First-principles data

hydrolytic Si–N scission by the acid H3O⁺(aq) in a Si(NH2)2(OH)-NHSiH3 cluster representing silicon nitride (3 extra explicit H2O, [etchant] = 1 M, associative alternative to the lowest pathway found) was studied in DLPNO-CCSD(T)/CBS//B3LYP-D4 plus ωB97M-V/SMD solvation (remark: this method missed its lab check; ωB97M-V's Si-N barriers are far below those from measured etch rates), where its Gibbs free energy of activation ΔG‡ at 25 °C for the greatest climb from the reactants or any previously reached minimum equals 84.0 kJ/mol.